First-principles data

## ordered Ga₀.₅Al₀.₅Sb in P-4m2
PBEsol results
heat of formation: -0.1 eV atom⁻¹